1. RhCu3Ga3 (space group P6_3/m, #176): PBEsol formation enthalpy -0.3 eV/atom
2. MgZn2Se3(100) slab (space group I-4m2, #119), 10.1 Å film: vdW-DF3-opt1 electron affinity 4.1 eV
3. Sc4N2Se3 (space group C2/m), neutral Sc vacancy (3-fold site), 27-atom cell: r²SCAN theoretical largest spacing between adjacent energy levels near the Fermi level 0.721 eV, theoretical E_LUMO − E_HOMO 0.000 eV
4. CuAuSn (space group I4/mmm, #139), In_{Au} center, 1 in 10: vdW-DF-cx near-Fermi-level density of states (DOS, window half-width ≈ 0.4 eV) 0.316 states/eV per atom